DFT results

[DFT (r2SCAN)] interstitial H in amorphous In-Sn oxide (In:Sn = 5:1) (remark: a learned potential made the glass; not checked against measurements; the RPA puts such levels lower in energy; some of its traps are shallow in r2SCAN, and may ionise in a larger cell): sample-to-sample standard deviation of the ε(+1/-1) charge transition level, each charge state at its most stable site = 0.20 eV
[hybrid DFT (HSE06)] interstitial hydrogen in amorphous indium germanium oxide (In:Ge = 5:1) (remark: a learned potential made the glass; not checked against measurements; the RPA puts such levels lower in energy): (+1/-1) transition level standard deviation over samples (most stable site per charge, only hydride configurations in the -1 state) = 0.16 eV